crystal	case	theory	remark	adsorbate binding energy Eb (more negative = stronger binding) [eV]
SiMe3(NMe2) adsorbed on amorphous SiO2 with 4.1 OH per nm²	coverage 0.69 per nm², intact	RPA@PBEsol//r2SCAN+rVV10	not checked against measurements; one small patch, and a learned potential made the glass; the surface is metastable, as it has a lower form	-0.85